With HSE06-D3(BJ)//r2SCAN+rVV10, we obtain for the reaction SiH3* + H* → SiH2* + H2(g) (elimination from an adsorbed fragment; the group's H leaves with the other site's H) at two bonded surface atoms (Si-SiH3 and Si-H) on otherwise H-covered Si(110) (1.25 nm² cell) (remark: not checked against measurements; the path's product lies well above the lowest) a reverse barrier (from the adsorbed products) of 0.16 eV.
With r2SCAN+rVV10, we obtain for the reaction O-SiMe2(NMe2)* + MeOH → O-SiMe2(OMe)* + HNMe2 (co-reactant's ligand exchange; following O-H* + SiMe2(NMe2)2 → O-SiMe2(NMe2)* + HNMe2; the grafted Si is bonded to one O of the surface) on α-cristobalite SiO2(101) with 4.9 single silanols per nm² (1.63 nm² cell) (remark: this method missed its lab check on barriers; a higher saddle may lie on the way; the by-product is still bonded) a reverse barrier (from the adsorbed products) of 0.11 eV.